According to PET-OMat-S (machine-learned potential), monoclinic ordered ZnSe₀.₅S₀.₂₅Te₀.₂₅ in Pm (remark: doubtful: it includes the strain energy of another functional's geometry) has an E_mix (ref. Zn₄Se₃Te and Zn₄S₃Te, both Pmm2) of 2.849 meV/atom.